* Mg3ZnTe4 (space group I-42m), (110) surface: band alignment in G0W0 (on r2SCAN's bands) one-shot GW electron affinity at the most stable facet 3.30 eV